At the r²SCAN level, MnP-type platinum monogermanide (wavelength: 1064, thickness: 10) shows a least plasma energy over polarisations of 4.28 eV, a ratio of the second-greatest to the greatest of the three principal plasma energies of 0.88, a reflectance at 1064 nm of 55 %, a plasmonic quality −ε1/ε2 at 1064 nm of 0.14, a lightness L* of 76 and a redness a* of -1. According to r²SCAN, Y$_5$MgIn$_3$ (P6$_3$/mcm, no. 193) has a density of 5.44 g/cm³, an energy above competing phases of 10 meV/atom, a cohesive energy of 3.79 eV/atom and a states at Fermi level of 0.56 per eV per atom. According to r²SCAN+rVV10, the (411) surface of Nd4Sb3 (I-43d) has a surface energy of 1.14 J/m2. At the r²SCAN level, BaAgO$_2$ (P4/mmm, no. 123) shows a density of 6.87 g/cm³, an energy above competing phases of -17 meV/atom, a cohesive energy of 4.27 eV/atom and a states at Fermi level of 0.15 per eV per atom. At the strained cells' levels (r²SCAN, without spin-orbit coupling) level, SrCuAs (P6$_3$/mmc, no. 194) shows a holes' deformation potential of 2.9 eV. At the r²SCAN, harmonic level, K$_5$Au$_4$Cd$_4$ (I4/m, no. 87) shows a top of the phonon spectrum by r2SCAN of 130 cm⁻¹, a lowest phonon among the waves that double the cell (negative if imaginary) by r2SCAN of 17 cm⁻¹, a ratio of the lowest phonon gap's upper edge to its lower (1 if there is no gap) by r2SCAN of 1, a root-mean-square displacement of Au along one axis at 0 K by r2SCAN of 0.04562 Å, a mean frequency of Au's vibrations by r2SCAN of 54 cm⁻¹ and a mean force constant of Au by r2SCAN of 43 N/m. According to DD-RSH-CAM, grossite (calcium dialuminate) has a theoretical band gap of 8.29 eV. According to r²SCAN, CaHf$_2$Ir$_3$ (P4/mmm, no. 123) has a volume of 18.4 Å³/atom. At the r²SCAN level, Ti$_5$Tl (Cmmm, no. 65) shows a largest atomic moment of 1.18 μB, a magnetisation of 0.00 T, a size of the spin polarisation at Fermi level of 0.00 % and a lead of parallel spins over the best other order of -45 meV per magnetic atom. In the lab, Bi0.5Sb1.5Te3 (alloy, R-3m) shows a shear modulus of 21.1 GPa (initial sample before powdering, 4 mass% excess Te, ultrasonic) and a Young's modulus of 51 GPa (polycrystal, melt spun, plasma activated sintered, pulse-echo). According to r²SCAN+rVV10, BiSb$_3$Te$_6$ (Pm, no. 6) has a shear modulus of 19 GPa and a Young's modulus of 47 GPa. At the r²SCAN level, Mg$_2$RuSi$_2$ (C2/m, no. 12) shows a resistivity at 300 K of a square wire 8 nm wide in r2SCAN, with any correction for spin-orbit coupling of 38.0 μΩ cm, a Drude lifetime of the electrons at 300 K in r2SCAN, with any correction for spin-orbit coupling of 12.1 fs, a phonon-limited resistivity at 77 K by Ziman's formula of 3.63 μΩ cm, a plasma energy in r2SCAN, with any correction for spin-orbit coupling of 3.64 eV, a rise of the phonon-limited resistivity with temperature at 300 K in r2SCAN, with any correction for spin-orbit coupling of 0.389 % per K and a ratio of the highest to the lowest resistivity by direction in r2SCAN, with any correction for spin-orbit coupling of 1.78. At the r²SCAN level, Ni$_4$Al$_3$Ge (R3, no. 146) shows an energy of formation of -0.54 eV/atom. According to r²SCAN, MnGa2O2F4 (P42/mnm) has a net moment of 0.00 μB/atom. At the r²SCAN level, Ba$_3$Mo$_2$O$_9$ (R$\bar{3}$c, no. 167) shows a theoretical band gap of 3.13 eV. According to HSE06, NiVO4 (C2/c) has a volume of 11.2 Å³/atom. According to Meep, on r²SCAN, Zr$_2$Cr$_4$Si$_5$ (Ibam, no. 72) has a wire-grid extinction ratio at 365 nm of 32.4 dB and a wire-grid transmittance at 365 nm of 65 %.